DFT results

When FeGe<sub>2</sub>Mn<sub>3</sub> (#38) (double counting: fixed, bands: pbesol, kelvin: 600) is calculated with PBEsol+DMFT at 600 K with a fixed double counting, paramagnetic, the gap in the paramagnetic DMFT spectral function is 0.0 eV, the local magnetic moment at long times in dynamical mean-field theory is 3.28 μ_B and the largest single-axis instantaneous local moment from dynamical mean-field theory is 3.49 μ_B.
When Na<sub>4</sub>O<sub>6</sub> (#161) is calculated with r2SCAN meta-GGA (remark: the magnetic order is undecided), the largest atom-resolved magnetic moment is 0.26 μ_B, the saturation magnetisation μ_0M_s is 0.20 T and the E(lowest non-FM order) − E(FM) is 3 meV per magnetic atom.
When Be<sub>5</sub>Hf (#191) is calculated with r2SCAN meta-GGA, the ρ is 6.11 g/cm^3, the E<sub>hull</sub> (compound itself excluded from the hull) is -19 meV per atom, the E<sub>coh</sub> is 4.48 eV/atom and the electronic density of states at the Fermi level N(E<sub>F</sub>) is 0.25 per eV per atom. As measured, it has a density of 6.006 g/cm³ (X-ray density).
When YAG (YAG) (#230) is calculated with G0W0 from r2SCAN, before the exciton, the one-shot GW bandgap before subtracting the exciton binding energy is 7.44 eV.
When MoRu4Ga3 (I4/mmm) is calculated with r2SCAN meta-GGA, the heat of formation is -0.34 eV/atom.
When NaPRb<sub>2</sub> (#194) is calculated with diffusion Monte Carlo on cohesion (with LDA's fixed nodes), the E<sub>coh</sub> (DMC) is 1.86 eV/atom.
When Ba<sub>2</sub>MnO<sub>3</sub> (#15) is calculated with HSE06 hybrid DFT, the magnetic moment is 0.00 Bohr magnetons per atom.
When the (100) surface of L12 Fe3Pt (Pm-3m) is calculated with r2SCAN meta-GGA, the surface energy γ is 2.33 J m⁻².